DFT (r2SCAN) run on hexagonal Mg₃IrIn₃Ge₂ (P6̄2m, hexagonal) finished: bulk modulus = 72 GPa
r2SCAN+rVV10 run on C8H2Cu2N12O (C2/c) finished: bulk modulus = 26 GPa
DFT (r2SCAN) run on Heusler Co₂TiSi finished: bulk modulus = 218 GPa
DFT (r2SCAN) run on HfCu5Al7 (Imm2) finished: bulk modulus = 132 GPa
DFT (r2SCAN) run on tetragonal MgPd₅Zn₂ (I4/mmm, tetragonal) finished: bulk modulus = 149 GPa
r2SCAN+U run on Sr3Cr2HfO9 (C2) finished: bulk modulus = 178 GPa
DFT (r2SCAN) run on tetragonal BaCu₅In (I4̄m2, tetragonal) finished: bulk modulus = 74 GPa
r2SCAN+U run on Lu2Co(SO4)2(TeO3)2 (P-1) finished: bulk modulus = 45 GPa
DFT (r2SCAN) run on MgIr2Sn2 (P-3m1) finished: bulk modulus = 140 GPa
DFT (r2SCAN) run on Ti2MnPd (P4/mmm) finished: bulk modulus = 183 GPa
r2SCAN+rVV10 run on tetragonal AlPTe₄ (P4̄2c, tetragonal) finished: bulk modulus = 18 GPa
DFT (r2SCAN) run on tetragonal Ba₂LuO₄ (I4/mmm, tetragonal) finished: bulk modulus = 97 GPa
DFT (r2SCAN) run on Hf2GeP (P63/mmc) finished: bulk modulus = 133 GPa
DFT (r2SCAN) run on tetragonal BaSr₄In₅ (P4/mmm, tetragonal) finished: bulk modulus = 26 GPa
DFT (r2SCAN) run on tetragonal Ti₈FeZn₃ (P4/mmm, tetragonal) finished: bulk modulus = 130 GPa
DFT (r2SCAN) run on FeCoPt2 (P4/mmm) finished: bulk modulus = 223 GPa